Within r2SCAN + harmonic transition-state theory, diffusion of interstitial N in Nb in Im-3m (p(NH3) = p(H2) = 1 bar, assuming a dilute solution and no compound formation) (remark: this method missed its lab check on diffusivities; beyond the dilute limit, so only a formal value) is found to have a log₁₀ of the permeability Φ (atoms m⁻¹ s⁻¹) at 100 °C of 33.8, a log₁₀ of the permeability Φ (atoms m⁻¹ s⁻¹) at 400 °C of 29.4 and a log₁₀ of the permeability Φ (atoms m⁻¹ s⁻¹) at 800 °C of 27.5.
Diffusion of interstitial O in Au in Fm-3m (O2 pressure of 1 bar, dilute limit assumed, compound phases excluded) was studied in RPBE + harmonic transition-state theory on rescaled r2SCAN geometries and vibrations (remark: the same calculation in r2SCAN missed its lab check on diffusivities), where its log₁₀ of the permeability Φ (atoms m⁻¹ s⁻¹) at 100 °C equals -9.0, its log₁₀ of the permeability Φ (atoms m⁻¹ s⁻¹) at 400 °C equals 3.2 and its log₁₀ of the permeability Φ (atoms m⁻¹ s⁻¹) at 800 °C equals 8.9.
Diffusion of interstitial O in Ag in Fm-3m (O2 pressure of 1 bar, dilute limit assumed, compound phases excluded) was studied in PBEsol + harmonic transition-state theory on rescaled r2SCAN geometries and vibrations (remark: the same calculation in r2SCAN missed its lab check on diffusivities), where its log₁₀ of the permeability Φ (atoms m⁻¹ s⁻¹) at 100 °C equals 7.6, its log₁₀ of the permeability Φ (atoms m⁻¹ s⁻¹) at 400 °C equals 12.3 and its log₁₀ of the permeability Φ (atoms m⁻¹ s⁻¹) at 800 °C equals 14.5.
Diffusion of interstitial C in Co in Fm-3m (FM, p_CH4 = p_H2 = 1 bar, dilute approx., compound phases excluded) was studied in RPBE + harmonic transition-state theory (remark: this method missed its lab check on diffusivities), where its log₁₀ of the permeability Φ (atoms m⁻¹ s⁻¹) at 100 °C equals -16.9 and its log₁₀ of the permeability Φ (atoms m⁻¹ s⁻¹) at 400 °C equals 3.4.
Within r2SCAN + harmonic transition-state theory, diffusion of interstitial O in RuSi in Pm-3m (p(H2O) = p(H2) = 1 bar, assuming a dilute solution and no compound formation) (remark: not checked against measurements; reaching this path from the most stable site may cost more) is found to have a log₁₀ of the permeability Φ (atoms m⁻¹ s⁻¹) at 100 °C of -41.0, a log₁₀ of the permeability Φ (atoms m⁻¹ s⁻¹) at 400 °C of -13.6 and a log₁₀ of the permeability Φ (atoms m⁻¹ s⁻¹) at 800 °C of -0.7.
Diffusion of interstitial B in Ti2AlC in P63/mmc (fast-diffusion direction, which lies in the (001) plane, B2H6/H2 atmosphere at 1 bar per gas, dilute-limit model excluding compound formation) was studied in PBEsol + harmonic transition-state theory on rescaled r2SCAN geometries and vibrations (remark: not checked against measurements; beyond the dilute limit, so only a formal value), where its log₁₀ of the permeability Φ (atoms m⁻¹ s⁻¹) at 100 °C equals 12.0, its log₁₀ of the permeability Φ (atoms m⁻¹ s⁻¹) at 400 °C equals 19.1 and its log₁₀ of the permeability Φ (atoms m⁻¹ s⁻¹) at 800 °C equals 22.5.
Diffusion of interstitial P in Cu in Fm-3m (P2 pressure of 1 bar, dilute limit assumed, compound phases excluded) was studied in r2SCAN + harmonic transition-state theory (remark: not checked against measurements), where its log₁₀ of the permeability Φ (atoms m⁻¹ s⁻¹) at 100 °C equals -10.0, its log₁₀ of the permeability Φ (atoms m⁻¹ s⁻¹) at 400 °C equals 2.6 and its log₁₀ of the permeability Φ (atoms m⁻¹ s⁻¹) at 800 °C equals 8.4.
Within PBEsol + harmonic transition-state theory on rescaled r2SCAN geometries and vibrations, diffusion of interstitial Cl in Mo3Al in Pm-3n (p(HCl) = p(H2) = 1 bar, assuming a dilute solution and no compound formation) (remark: not checked against measurements) is found to have a log₁₀ of the permeability Φ (atoms m⁻¹ s⁻¹) at 100 °C of -81.5, a log₁₀ of the permeability Φ (atoms m⁻¹ s⁻¹) at 400 °C of -37.6 and a log₁₀ of the permeability Φ (atoms m⁻¹ s⁻¹) at 800 °C of -17.1.
Within RPBE + harmonic transition-state theory on rescaled r2SCAN geometries and vibrations, diffusion of interstitial P in W in Im-3m (P2 pressure of 1 bar, dilute limit assumed, compound phases excluded) (remark: not checked against measurements; the barrier differs much at the rougher settings that chose the path) is found to have a log₁₀ of the permeability Φ (atoms m⁻¹ s⁻¹) at 100 °C of -52.9, a log₁₀ of the permeability Φ (atoms m⁻¹ s⁻¹) at 400 °C of -21.8 and a log₁₀ of the permeability Φ (atoms m⁻¹ s⁻¹) at 800 °C of -7.4.
Within PBEsol + harmonic transition-state theory on rescaled r2SCAN geometries and vibrations, diffusion of interstitial S in TiAl in P4/mmm (along the fastest direction [001], p(S2) = 1 bar, assuming a dilute solution and no compound formation) (remark: not checked against measurements; run without spin, though r2SCAN would give the crystal moments) is found to have a log₁₀ of the permeability Φ (atoms m⁻¹ s⁻¹) at 800 °C of 11.9.
Diffusion of interstitial O in CoAl in Pm-3m (O2 pressure of 1 bar, dilute limit assumed, compound phases excluded) was studied in r2SCAN + harmonic transition-state theory (remark: not checked against measurements; run without spin, though r2SCAN would give the crystal moments; the barrier differs much at the rougher settings that chose the path), where its log₁₀ of the permeability Φ (atoms m⁻¹ s⁻¹) at 100 °C equals 9.3, its log₁₀ of the permeability Φ (atoms m⁻¹ s⁻¹) at 400 °C equals 13.0 and its log₁₀ of the permeability Φ (atoms m⁻¹ s⁻¹) at 800 °C equals 14.8.
Within r2SCAN + harmonic transition-state theory, diffusion of interstitial N in TaC in Fm-3m (p(NH3) = p(H2) = 1 bar, assuming a dilute solution and no compound formation) (remark: not checked against measurements) is found to have a log₁₀ of the permeability Φ (atoms m⁻¹ s⁻¹) at 100 °C of -52.6, a log₁₀ of the permeability Φ (atoms m⁻¹ s⁻¹) at 400 °C of -18.6 and a log₁₀ of the permeability Φ (atoms m⁻¹ s⁻¹) at 800 °C of -2.6.
Within r2SCAN+rVV10 + harmonic transition-state theory on rescaled r2SCAN geometries and vibrations, diffusion of interstitial O in Ti5Si3 in P63/mcm (along the fastest direction [001], p(O2) = 1 bar, assuming a dilute solution and no compound formation) (remark: not checked against measurements; beyond the dilute limit, so only a formal value) is found to have a log₁₀ of the permeability Φ (atoms m⁻¹ s⁻¹) at 100 °C of 60.2, a log₁₀ of the permeability Φ (atoms m⁻¹ s⁻¹) at 400 °C of 40.9 and a log₁₀ of the permeability Φ (atoms m⁻¹ s⁻¹) at 800 °C of 32.1.
Diffusion of interstitial O in Ni in Fm-3m (ferromagnetic state, O2 pressure of 1 bar, extrapolated from the dilute limit, ignoring compound formation) was studied in RPBE + harmonic transition-state theory (remark: this method missed its lab check on diffusivities), where its log₁₀ of the permeability Φ (atoms m⁻¹ s⁻¹) at 100 °C equals -2.3, its log₁₀ of the permeability Φ (atoms m⁻¹ s⁻¹) at 400 °C equals 6.8 and its log₁₀ of the permeability Φ (atoms m⁻¹ s⁻¹) at 800 °C equals 11.0.
Within RPBE + harmonic transition-state theory on rescaled r2SCAN geometries and vibrations, diffusion of interstitial N in Pt in Fm-3m (p(NH3) = p(H2) = 1 bar, assuming a dilute solution and no compound formation) (remark: the same calculation in r2SCAN missed its lab check on diffusivities; run without spin, though r2SCAN would give the crystal moments) is found to have a log₁₀ of the permeability Φ (atoms m⁻¹ s⁻¹) at 100 °C of -35.4, a log₁₀ of the permeability Φ (atoms m⁻¹ s⁻¹) at 400 °C of -9.0 and a log₁₀ of the permeability Φ (atoms m⁻¹ s⁻¹) at 800 °C of 3.5.
Diffusion of interstitial Cl in Ir in Fm-3m (p(HCl) = p(H2) = 1 bar, assuming a dilute solution and no compound formation) was studied in r2SCAN + harmonic transition-state theory (remark: not checked against measurements; the small cell strains the interstitial, raising its energy; the small cell strains the saddle, raising its energy), where its log₁₀ of the permeability Φ (atoms m⁻¹ s⁻¹) at 100 °C equals -136.4, its log₁₀ of the permeability Φ (atoms m⁻¹ s⁻¹) at 400 °C equals -68.0 and its log₁₀ of the permeability Φ (atoms m⁻¹ s⁻¹) at 800 °C equals -36.3.
Within PBEsol + harmonic transition-state theory on rescaled r2SCAN geometries and vibrations, diffusion of interstitial O in ScAl in Pm-3m (p(H2O) = p(H2) = 1 bar, assuming a dilute solution and no compound formation) (remark: not checked against measurements; beyond the dilute limit, so only a formal value) is found to have a log₁₀ of the permeability Φ (atoms m⁻¹ s⁻¹) at 100 °C of 22.4, a log₁₀ of the permeability Φ (atoms m⁻¹ s⁻¹) at 400 °C of 21.6 and a log₁₀ of the permeability Φ (atoms m⁻¹ s⁻¹) at 800 °C of 21.4.
Diffusion of interstitial O in CoSi in P213 (p(H2O) = p(H2) = 1 bar, assuming a dilute solution and no compound formation) was studied in PBEsol + harmonic transition-state theory on rescaled r2SCAN geometries and vibrations (remark: not checked against measurements), where its log₁₀ of the permeability Φ (atoms m⁻¹ s⁻¹) at 100 °C equals -41.7, its log₁₀ of the permeability Φ (atoms m⁻¹ s⁻¹) at 400 °C equals -14.2 and its log₁₀ of the permeability Φ (atoms m⁻¹ s⁻¹) at 800 °C equals -1.2.
Diffusion of interstitial S in TiN in Fm-3m (at rest S takes a site of N and pushes that atom out, under 1 bar each of H2S and H2, as if the solution stayed dilute and no compound formed) was studied in r2SCAN+rVV10 + harmonic transition-state theory on rescaled r2SCAN geometries and vibrations (remark: not checked against measurements; the small cell strains the interstitial, raising its energy; the small cell strains the saddle, raising its energy), where its log₁₀ of the permeability Φ (atoms m⁻¹ s⁻¹) at 100 °C equals -120.7, its log₁₀ of the permeability Φ (atoms m⁻¹ s⁻¹) at 400 °C equals -58.0 and its log₁₀ of the permeability Φ (atoms m⁻¹ s⁻¹) at 800 °C equals -28.7.
Within RPBE + harmonic transition-state theory on rescaled r2SCAN geometries and vibrations, diffusion of interstitial F in TiSi2 in Fddd (axes a, b, c in order of increasing length, parallel to [100], the fastest direction, HF/H2 atmosphere with 1 bar of each gas, hypothetical dilute solution without compound formation) (remark: not checked against measurements) is found to have a log₁₀ of the permeability Φ (atoms m⁻¹ s⁻¹) at 100 °C of -26.6, a log₁₀ of the permeability Φ (atoms m⁻¹ s⁻¹) at 400 °C of -7.0 and a log₁₀ of the permeability Φ (atoms m⁻¹ s⁻¹) at 800 °C of 2.4.
Within PBEsol + harmonic transition-state theory on rescaled r2SCAN geometries and vibrations, diffusion of interstitial H in Ni3Al in Pm-3m (without tunneling correction, p(H2) = 1 bar, dilute limit assumed, compound formation ignored) (remark: not checked against measurements; run without spin, though r2SCAN would give the crystal moments; beyond the dilute limit, so only a formal value) is found to have a log₁₀ of the permeability Φ (atoms m⁻¹ s⁻¹) at 100 °C of 12.3, a log₁₀ of the permeability Φ (atoms m⁻¹ s⁻¹) at 400 °C of 15.6 and a log₁₀ of the permeability Φ (atoms m⁻¹ s⁻¹) at 800 °C of 17.2.
Diffusion of interstitial C in V in Im-3m (p(CH4) = p(H2) = 1 bar, assuming a dilute solution and no compound formation) was studied in PBEsol + harmonic transition-state theory on rescaled r2SCAN geometries and vibrations (remark: the same calculation in r2SCAN missed its lab check on diffusivities; run without spin, though r2SCAN would give the crystal moments; beyond the dilute limit, so only a formal value), where its log₁₀ of the permeability Φ (atoms m⁻¹ s⁻¹) at 100 °C equals 14.1, its log₁₀ of the permeability Φ (atoms m⁻¹ s⁻¹) at 400 °C equals 20.2 and its log₁₀ of the permeability Φ (atoms m⁻¹ s⁻¹) at 800 °C equals 23.3.
Within r2SCAN+rVV10 + harmonic transition-state theory on rescaled r2SCAN geometries and vibrations, Cl migration by the interstitial mechanism in NiAl in Pm-3m (under 1 bar each of HCl and H2, as if the solution stayed dilute and no compound formed) (remark: not checked against measurements; the small cell strains the interstitial, raising its energy; the small cell strains the saddle, raising its energy) is found to have a log₁₀ of the permeability Φ (atoms m⁻¹ s⁻¹) at 100 °C of -75.7, a log₁₀ of the permeability Φ (atoms m⁻¹ s⁻¹) at 400 °C of -34.2 and a log₁₀ of the permeability Φ (atoms m⁻¹ s⁻¹) at 800 °C of -14.9.
Diffusion of interstitial P in NiSi in Pnma (in its stable configuration P displaces Ni and occupies its site, along [010], where diffusion is fastest, P2 pressure of 1 bar, dilute limit assumed, compound formation neglected) was studied in RPBE + harmonic transition-state theory on rescaled r2SCAN geometries and vibrations (remark: not checked against measurements; one saddle of the network is mostly a move of host atoms, with an assumed prefactor; reaching this path from the most stable site may cost more), where its log₁₀ of the permeability Φ (atoms m⁻¹ s⁻¹) at 100 °C equals -28.4, its log₁₀ of the permeability Φ (atoms m⁻¹ s⁻¹) at 400 °C equals -8.1 and its log₁₀ of the permeability Φ (atoms m⁻¹ s⁻¹) at 800 °C equals 1.5.
Within RPBE + harmonic transition-state theory on rescaled r2SCAN geometries and vibrations, I migration by the interstitial mechanism in CuAl2 in I4/mcm (on the way I takes a site of Al and pushes that atom out, in the fastest direction, along [001], under 1 bar each of HI and H2, as if the solution stayed dilute and no compound formed) (remark: not checked against measurements; the small cell strains the interstitial, raising its energy; the small cell strains the saddle, raising its energy; the whole cell distorts at a saddle, so it may depend much on the cell's size; one saddle of the network is mostly a move of host atoms, with an assumed prefactor) is found to have a log₁₀ of the permeability Φ (atoms m⁻¹ s⁻¹) at 100 °C of -46.7, a log₁₀ of the permeability Φ (atoms m⁻¹ s⁻¹) at 400 °C of -18.2 and a log₁₀ of the permeability Φ (atoms m⁻¹ s⁻¹) at 800 °C of -4.9.
Within RPBE + harmonic transition-state theory on rescaled r2SCAN geometries and vibrations, diffusion of interstitial C in Ti2N in P42/mnm (in its stable configuration C displaces N and occupies its site, along [001], where diffusion is fastest, CH4 and H2 partial pressures of 1 bar each, dilute limit assumed, compound formation neglected) (remark: not checked against measurements; the lowest interstitial has a host atom off its site, which may take a high barrier to reach; in the undisturbed crystal it would dissolve less, bind to vacancies much more strongly and perhaps move faster; reaching this path from the most stable site may cost more; beyond the dilute limit, so only a formal value) is found to have a log₁₀ of the permeability Φ (atoms m⁻¹ s⁻¹) at 400 °C of 16.3 and a log₁₀ of the permeability Φ (atoms m⁻¹ s⁻¹) at 800 °C of 20.7.
Within PBEsol + harmonic transition-state theory on rescaled r2SCAN geometries and vibrations, diffusion of interstitial N in Mo in Im-3m (p(NH3) = p(H2) = 1 bar, assuming a dilute solution and no compound formation) (remark: the same calculation in r2SCAN missed its lab check on diffusivities) is found to have a log₁₀ of the permeability Φ (atoms m⁻¹ s⁻¹) at 100 °C of -4.2, a log₁₀ of the permeability Φ (atoms m⁻¹ s⁻¹) at 400 °C of 8.2 and a log₁₀ of the permeability Φ (atoms m⁻¹ s⁻¹) at 800 °C of 14.2.
Diffusion of interstitial F in Mo3Si in Pm-3n (p(HF) = p(H2) = 1 bar, assuming a dilute solution and no compound formation) was studied in r2SCAN + harmonic transition-state theory (remark: not checked against measurements), where its log₁₀ of the permeability Φ (atoms m⁻¹ s⁻¹) at 100 °C equals -51.5, its log₁₀ of the permeability Φ (atoms m⁻¹ s⁻¹) at 400 °C equals -20.7 and its log₁₀ of the permeability Φ (atoms m⁻¹ s⁻¹) at 800 °C equals -6.3.
Diffusion of interstitial O in TiAl3 in I4/mmm (direction of maximum diffusivity, only weakly anisotropic, in 1 bar H2O + 1 bar H2, extrapolated from the dilute limit ignoring compound formation) was studied in PBEsol + harmonic transition-state theory on rescaled r2SCAN geometries and vibrations (remark: not checked against measurements), where its log₁₀ of the permeability Φ (atoms m⁻¹ s⁻¹) at 100 °C equals 13.5, its log₁₀ of the permeability Φ (atoms m⁻¹ s⁻¹) at 400 °C equals 16.6 and its log₁₀ of the permeability Φ (atoms m⁻¹ s⁻¹) at 800 °C equals 18.3.
Within RPBE + harmonic transition-state theory on rescaled r2SCAN geometries and vibrations, diffusion of interstitial O in WC in P-6m2 (along the fastest direction [001], p(O2) = 1 bar, assuming a dilute solution and no compound formation) (remark: not checked against measurements; a lower path may have been missed) is found to have a log₁₀ of the permeability Φ (atoms m⁻¹ s⁻¹) at 100 °C of -53.3, a log₁₀ of the permeability Φ (atoms m⁻¹ s⁻¹) at 400 °C of -21.4 and a log₁₀ of the permeability Φ (atoms m⁻¹ s⁻¹) at 800 °C of -6.6.
Within PBEsol + harmonic transition-state theory on rescaled r2SCAN geometries and vibrations, diffusion of interstitial F in TiAlN2 in I41/amd (in its stable configuration F displaces N and occupies its site, along [001], where diffusion is fastest, F2 pressure of 1 bar, dilute limit assumed, compound formation neglected) (remark: not checked against measurements; reaching this path from the most stable site may cost more) is found to have a log₁₀ of the permeability Φ (atoms m⁻¹ s⁻¹) at 100 °C of -24.3, a log₁₀ of the permeability Φ (atoms m⁻¹ s⁻¹) at 400 °C of -5.9 and a log₁₀ of the permeability Φ (atoms m⁻¹ s⁻¹) at 800 °C of 2.8.
Diffusion of interstitial Cl in Ta in Im-3m (Cl2 pressure of 1 bar, dilute limit assumed, compound phases excluded) was studied in PBEsol + harmonic transition-state theory on rescaled r2SCAN geometries and vibrations (remark: not checked against measurements), where its log₁₀ of the permeability Φ (atoms m⁻¹ s⁻¹) at 100 °C equals -19.2, its log₁₀ of the permeability Φ (atoms m⁻¹ s⁻¹) at 400 °C equals -2.9 and its log₁₀ of the permeability Φ (atoms m⁻¹ s⁻¹) at 800 °C equals 4.8.